Computed values

BaInOsO6 [P312] / r2SCAN shifted to the HSE06 gap / refractive index in the long-wavelength limit 2.41 / high-frequency dielectric constant ε<sub>∞</sub> 5.83 / refractive index n (λ = 589 nm) 2.14 / birefringence in the long-wavelength limit 0.275 / refractive-index anisotropy at 589 nm 0.552 / direct absorption onset at α = 1 μm⁻¹ 1.49 eV
Rb2NaGaF6 [Fm-3m] / r2SCAN shifted to the HSE06 gap / refractive index in the long-wavelength limit 1.44 / high-frequency dielectric constant ε<sub>∞</sub> 2.08 / refractive index n (λ = 589 nm) 1.45 / Abbe number (ν<sub>d</sub>) 110 / direct absorption onset at α = 1 μm⁻¹ 8.98 eV / theoretical onset–gap separation (E<sub>onset</sub> − E<sub>gap</sub>) 0.31 eV
Cl<sub>2</sub>F<sub>2</sub>HgK<sub>2</sub> [Pbam] / r2SCAN shifted to the HSE06 gap / refractive index in the long-wavelength limit 1.67 / high-frequency dielectric constant ε<sub>∞</sub> 2.80 / refractive index n (λ = 589 nm) 1.70 / birefringence in the long-wavelength limit 0.081 / refractive-index anisotropy at 589 nm 0.092 / Abbe number (ν<sub>d</sub>) 33
perovskite F<sub>3</sub>MnRb [Pm-3m] / r2SCAN+U shifted to the HSE06 gap / refractive index in the long-wavelength limit 1.51 / high-frequency dielectric constant ε<sub>∞</sub> 2.27 / refractive index n (λ = 589 nm) 1.52 / Abbe number (ν<sub>d</sub>) 78 / direct absorption onset at α = 1 μm⁻¹ 6.84 eV / theoretical onset–gap separation (E<sub>onset</sub> − E<sub>gap</sub>) 1.35 eV; vs experimental value: refractive index 1.483, electronic permittivity 2.1 (300 K, infrared reflectivity)
InKO<sub>8</sub>S<sub>2</sub> [C2/m] / r2SCAN shifted to the HSE06 gap / refractive index in the long-wavelength limit 1.57 / high-frequency dielectric constant ε<sub>∞</sub> 2.48 / refractive index n (λ = 589 nm) 1.59 / birefringence in the long-wavelength limit 0.027 / refractive-index anisotropy at 589 nm 0.029 / Abbe number (ν<sub>d</sub>) 72
C28H18Cl6 [P-1] / r2SCAN+rVV10 shifted to the HSE06 gap / refractive index in the long-wavelength limit 1.81 / high-frequency dielectric constant ε<sub>∞</sub> 3.29 / refractive index n (λ = 589 nm) 1.86 / birefringence in the long-wavelength limit 0.187 / refractive-index anisotropy at 589 nm 0.211 / Abbe number (ν<sub>d</sub>) 24
Bi<sub>2</sub>S<sub>4</sub>Zn [C2/m] / r2SCAN shifted to the HSE06 gap / refractive index in the long-wavelength limit 3.17 / high-frequency dielectric constant ε<sub>∞</sub> 10.0 / refractive index n (λ = 589 nm) 3.66 / birefringence in the long-wavelength limit 0.299 / refractive-index anisotropy at 589 nm 0.407 / direct absorption onset at α = 1 μm⁻¹ 2.29 eV
Al<sub>2</sub>Ba<sub>5</sub>Er<sub>2</sub>O<sub>13</sub>Zr [P6<sub>3</sub>/mmc] / r2SCAN shifted to the HSE06 gap / refractive index in the long-wavelength limit 1.86 / high-frequency dielectric constant ε<sub>∞</sub> 3.47 / refractive index n (λ = 589 nm) 1.90 / birefringence in the long-wavelength limit 0.032 / refractive-index anisotropy at 589 nm 0.035 / Abbe number (ν<sub>d</sub>) 38